Calculated properties

* Pt(MeCp)Me3 adsorbed on bare Ge(100), with buckled dimers (p(2×2)), coverage 0.78 per nm², intact: r2SCAN+rVV10 (remark: partly dissociated, with a bond stretched by over 18%; at best metastable, as a reacted form is lower in r2SCAN+rVV10) length of the shortest adsorbate-to-surface Pt-Ge bond 2.62 Å, length of the shortest adsorbate-to-surface C-Ge bond 2.06 Å, largest Δd(Pt-C) on adsorption 1.692 Å, largest change in d(C–C) from the free to the adsorbed molecule 0.070 Å, largest Δd(C-H) on adsorption 0.016 Å